freestanding (110)-oriented rutile TiO2 (P42/mnm) film 6 cation layers thick, dopants in the surface cation layer: 1 Zr for Ti in a bare 2×1 cell of 38 Å²; r2SCAN+rVV10 (remark: this method missed its lab check); segregation energy from the film's middle (negative if favorable): 0.062 eV per Zr